DFT results

r2SCAN+rVV10 gives the reaction O-AlMe(OiPr)* + H2O → O-Al(OH)(OiPr)* + CH4 (co-reactant's ligand exchange; following O-H* + AlMe2(OiPr) → O-AlMe(OiPr)* + CH4; the grafted Al is bonded to one O and one OH of the surface) on hydroxylated hexagonal-phase La2O3 (0001) (OH coverage = 10.0 nm⁻²) (1.20 nm² slab cell) (remark: not checked against measurements) an adsorption energy of the reactant before it reacts (negative values mean binding) of -0.80 eV, a reaction energy from separated reactants to separated products of -1.62 eV, an energy of the adsorbed products relative to the separated reactants, before desorption of -1.83 eV and an E_des of the gaseous product of 0.20 eV.
ωB97M-V/SMD//B3LYP-D4 predicts that aqueous H2O2 oxidation of the Ge–H bond in the SiGe model cluster Ge(GeH3)(SiH3)2–H (concerted oxidation with 3 additional explicit waters, etchant concentration 1 mol L⁻¹) (remark: this method missed its lab check) has a ΔE_elec of the reactant complex vs. separated reactants of -23.9 kJ/mol and an electronic energy of the product complex relative to the isolated reactants of -386.1 kJ/mol.
rev-vdW-DF2//r2SCAN+rVV10 predicts that the reaction O-Al(OMe)2* + H2O → O-Al(OH)(OMe)* + MeOH (co-reactant's ligand exchange; following O-H* + Al(OMe)3 → O-Al(OMe)2* + MeOH; the grafted Al is bonded to one O and two OH of the surface) on hydroxylated α-Al2O3(0001), with 15.3 bridging OH per nm² (1.37 nm² cell) (remark: not checked against measurements) has a ΔE_ads of the pre-reaction complex (negative when bound) of -0.68 eV, a reaction energy from separated reactants to separated products of 0.07 eV, a reaction energy ΔE at the best site sampled, with reactants and products at infinite separation of -0.03 eV, a reaction energy ΔEr before product desorption, referenced to the separated reactants of -0.37 eV and a desorption energy E_des of the gaseous product of 0.44 eV.
LDA predicts that wurtzite BeO doped with 25% Zn on the cation sites (σ = 0, monodomain, single SQS configuration, Be36Zn12O48) (remark: not checked against measurements) has a piezoelectric tensor element e33 of 0.71 C/m², a piezoelectric tensor element e31 of -0.40 C/m², a piezoelectric tensor element e15 of -0.24 C/m² and a piezoelectric stress constant e31,f of a clamped thin film of -0.61 C/m².
RPBE//rev-vdW-DF2 gives ZrCl2* + H* ⟶ ZrCl* + HCl* on the Al-terminated (110) slab of ZrAl3 in the D0₂₃ structure (remark: this method puts whole depositions too far uphill) a reaction energy E_rxn, non-interacting separate adsorbates of 1.67 eV.
r2SCAN+rVV10 predicts that a short-circuited metal-insulator-metal stack (metal: Pt(111), insulator: wurtzite Al0.67Sc0.33N(0001)) (8 cation planes thick, ordered alloy with zigzag chains of the rarer cation, fcc Pt strained to fit the film, single domain, with 1/3 F added for each outermost cation at its top interface, polarized away from the top interface, at the interface that the polarization points away from) (remark: not checked against measurements; an interface reacted) has a N_contacts/A for N(film)–Pt(electrode) of 14.5 per nm², a smallest interatomic separation between film-side N and electrode-side Pt of 1.94 angstrom, an average N(film)–Pt(electrode) contact distance of 2.03 angstrom, a N_contacts/A for Sc(film)–Pt(electrode) of 10.9 per nm², a smallest interatomic separation between film-side Sc and electrode-side Pt of 3.05 angstrom and an average Sc(film)–Pt(electrode) contact distance of 3.32 angstrom.
optB88-vdW//rev-vdW-DF2 predicts that Si2H6(ads) → SiH3SiH2(ads) + H(ads) on Me-amd-precovered (2.4 nm⁻²) Ru(10-15) (1.69 nm² cell, Me-amd: N,N'-dimethylacetamidinate) (remark: the same calculation in rev-vdW-DF2 missed its lab check on clean surfaces' barriers; any barrier to entering the layer is left out) has a saddle-point energy with respect to the gaseous reactant of -3.45 eV.
rev-vdW-DF2//r2SCAN+rVV10 gives the reaction SnBr2* + 2 F* → Sn vacancy + SnF2Br2(g) at a top Sn atom (originally bonded to 6 F) on SnF4 (001) (lateral cell area of 1.65 nm²) (remark: not checked against measurements; a state may be metastable) an energy cost of releasing the etch product from the surface into the gas phase of 2.15 eV.
HSE06 on r2SCAN geometries gives an O atom (bonded to 3 In and 1 Zn; to 3 In without the defect; 3.87 Å from the defect) at interstitial H (charge -1; as H on metal; nearest metals Zn at 1.6 Å, In at 2.0 Å, Zn at 2.7 Å, Zn at 2.8 Å and Zn at 3.1 Å) in a-InGaZnO (In:Ga:Zn = 4:2:3) (remark: such values missed their lab check; a learned potential made the glass; usually not the lowest form at this charge; includes a lasting rearrangement of the glass) a nuclear quadrupole coupling constant C_Q of ¹⁷O of 4.28 MHz.
r2SCAN+rVV10 gives the removal of one surface atom as SiCl2(g) on OH-terminated Si(111) (one OH per top Si) with 7.8 OH per nm² replaced by Cl (lateral cell area of 1.15 nm²) (remark: not checked against measurements; an upper bound) an energy cost of removal at the easiest site found, with any ligands abstracted from the surface of 5.92 eV.
LC-ωPBE-D3(BJ)/SMD//B3LYP-D4 predicts that the aqueous cleavage of the Si-N bond of Si(OH)3-NHSi(OH)3 (a cluster model of silicon nitride) by H2PO4⁻ (3 further explicit waters, etchant at 1 mol/L, associative path) (remark: this method missed its lab check; ωB97M-V's Si-N barriers are far below those from measured etch rates) has a Gibbs energy of activation at 25 °C taken as the largest increase from the reactants or any preceding minimum of 56.7 kJ/mol and a log10 of the per-bond transition state theory rate in s⁻¹ at 25 °C in 1 M etchant of 2.9.
HISS gives a Ga vacancy with added H near the interface of Al2O3 on GaN(0001) (0.8 Å into the GaN from interface 1, the Ga face, (0001), of GaN against Al2O3) (remark: one site in one model; includes a wider rearrangement of the stack; not checked against measurements) a hydrogen binding energy (positive when bound, relative to the free atom) for a charge-conserving reaction at q = -2 of 4.87 eV and a binding energy with respect to free atomic hydrogen for a Fermi level at the GaN conduction-band edge (positive means favourable) of 3.53 eV.
harmonic transition-state theory on rev-vdW-DF2 predicts that bromine loss from adsorbed SiBrI3 (SiBrI3* → SiI3* + Br*) on the Si/Ti-terminated C54-TiSi2(131) slab with bulk axes a < b < c (remark: this method missed its lab check on barriers; it probably has a faster way to split; only an estimate, as no saddle converged; a reactant or product has no intact minimum) has a log10 of the reverse rate coefficient in s⁻¹ per surface site at 300 °C, for unit coverages of the reacting species of 0.3.
PBEsol ΔSCF on r2SCAN+rVV10 geometries gives a Cl atom (bonded to Mo; 4.0 Å above the adsorbate-free surface's top heavy atom) of intact adsorbed MoOCl4 on bare monoclinic HfO2(-111) (coverage 0.76 per nm²) (remark: its lab check passed, but had no case like this; less sure, as electrons probably drifted into a level that the hole pulls down) a Cl 2p3/2 binding energy (referenced to the vacuum level of the adsorbate-free surface, calibrated to one measured line) of 203.83 eV.
PBEsol on HSE06 geometries predicts that the P-B pair (P_Si–B_Si) in HfSiO4 (space group I4_1/amd, No. 141) (charge +1, spin 1/2, about Cs symmetry, nucleus: Si with 4 O at 1.62 to 1.63 Å, 3.22 Å from the atom with the most spin) (remark: the isotropic part lacks core polarization) has an A_iso(²⁹Si) of 1.74 MHz and a ²⁹Si anisotropic HFCC A_aniso (A∥ = A_iso + 2A_aniso) of -0.26 MHz.
PBEsol on HSE06 geometries predicts that the Si-S pair (Si_Al–S_N) in wurtzite AlN (space group P6_3mc, No. 186) (charge +1, spin 1/2, about Cs symmetry, nucleus: Al with 4 N at 1.88 to 1.94 Å, 2.65 Å from the atom with the most spin, mean of 2 alike) has a ²⁷Al CQ of 3.51 MHz and an atomic spin population (Voronoi partitioning) of 0.073 electrons.